DFT results

According to DFT-PBEsol, tetragonal Nb₃Mo₂Ru (P4/mmm) (remark: without LO-TO splitting) has a top zone-centre optical mode of 257 cm^-1.
According to vdW-DF, Ca4AsSe2Cl (I4/mmm) (on the lattice of Ca4AsS2Cl) has a calculated energy band gap of 1.61 eV.